Calculated properties

transition-state theory on r²SCAN+rVV10 predicts that the etch step *WOF + *F → WOF2(g) (the W is an adatom, and takes F from the terrace) on W(110) with 3.5 F per nm² on its terrace (1.13 nm² cell) (remark: not checked against measurements; the products lie above the transition state) has a log10(k/s⁻¹) for barrier crossing at 25 °C of 0.4, a log10(k/s⁻¹) for barrier crossing at 250 °C of 5.8 and a log10(k/s⁻¹) for barrier crossing at 600 °C of 8.6. RPBE + Boltzmann transport with electron-phonon scattering gives NiAs-type BiNi (remark: the same calculation in r2SCAN missed its lab check) a ρa(295 K), phonon-limited of 10.0 uOhm cm, a phonon-limited electrical resistivity along c at 295 K of 14.8 uOhm cm, a phonon-limited electrical resistivity at 295 K from the direction-averaged conductivity of 11.2 uOhm cm and a λ_mfp at 295 K, from ρλ/ρe-ph of 8.11 nm. transition-state theory on HSE06-D3(BJ)//r²SCAN+rVV10 gives the reaction O-H* + MoO2Cl2 → O-MoOCl2(OH)* on amorphous InGaZnO4 with 6.9 OH per nm² (1.16 nm² cell, gas at 10 Pa) (remark: r2SCAN+rVV10 missed its lab check on sticking probabilities; a lower path may exist; one patch of a glass that a learned potential made; the adsorbed molecule has a nearly broken bond; the slab has a lower form; with estimated vibrations) a log10(k/s⁻¹) from the adsorbed state at 250 °C of 5.8. ωB97M-V//ωB97X-D3(BJ) predicts that the gas-phase dissociative ionization e⁻ + Rh(MeCp)(CO) → Rh(MeCp)⁺ + CO + 2 e⁻ (remark: not checked against measurements; a ground state's spin is unsure) has a thermodynamic threshold (T = 0 K) of 8.09 eV.